Calculated properties

We ran r2SCAN+D3(BJ) on Sr2Sc2O5 (space group P4/mmm) and found that its average high-frequency dielectric constant is 3.935, its static refractive index n(0) averaged over directions is 1.984 and its birefringence (n_e − n_o) is -0.044.

When Bi2PdBaO6 (space group No. 146) is calculated with DFT-PBEsol (remark: doubtful), the average high-frequency dielectric constant is 8.448 and the static refractive index n(0) averaged over directions is 2.907.

We ran DFT (r2SCAN) on ordered Al0.5In0.5N (space group No. 115) and found that its average high-frequency dielectric constant is 5.668 and its static refractive index n(0) averaged over directions is 2.381.

When ordered Ba1.5Sr0.5HfSe2S2 (space group No. 1) is calculated with DFT-PBEsol, the average high-frequency dielectric constant is 5.305 and the static refractive index n(0) averaged over directions is 2.303.